Simulation summary

NbRhSi in Pnma; r²SCAN; D_calc 8.47 g/cm³; ΔE vs. competing phases -151 meV/atom; cohesive energy 6.43 eV per atom; DOS at the Fermi level 0.19 per eV per atom